- PdPt5B4 (#5): BLYP (remark: doubtful: it includes the strain energy of another functional's geometry) energy of mixing from Pt3B2 and Pd3B2 in the R-3c structure -16.04 meV/atom